With DFT (LDA), we obtain for a (111)-oriented Al surface (t_film = 7.0 Å) (remark: doubtful) a density of states within about 0.2 eV of the Fermi energy of 0.337 states/eV per atom.
With DFT-PBEsol, we obtain for the (110) surface of SrCaN (P2/m) (12.6 Å film) a density of states within about 0.2 eV of the Fermi energy of 0.372 states/eV per atom.